DFT results

the aqueous cleavage of the Si-H bond of Si(SiH3)F2-H (a cluster model of silicon) by OH⁻, 3 further explicit waters, etchant at 1 mol/L, associative path; DLPNO-CCSD(T)/CBS//B3LYP-D4 plus ωB97M-V/SMD solvation (remark: this method missed its lab check); complexation free energy at 25 °C (reactant complex minus separated reactants): 37.0 kJ mol⁻¹; Gibbs free energy of the intermediate (adduct) relative to the separated reactants at 25 °C: -50.8 kJ mol⁻¹; Gibbs free energy of TS2 (Si–H cleavage and 3 H transfers) relative to the separated reactants at 25 °C: 29.4 kJ mol⁻¹; free energy of the product complex with respect to the isolated reactants at 25 °C: -142.1 kJ mol⁻¹